r²SCAN gives Pt3C [P-3] (remark: the magnetic order is undecided) a net moment of 0.17 μB per atom.